Simulation summary

DFT (r2SCAN) gives the tetragonal Ga2SbP (102) surface (space group I-42d, no. 122) a surface energy γ of 0.69 J m⁻².

DFT (r2SCAN) gives the cubic V3Sn (100) surface (space group Pm-3n, no. 223) a surface energy γ of 1.94 J m⁻².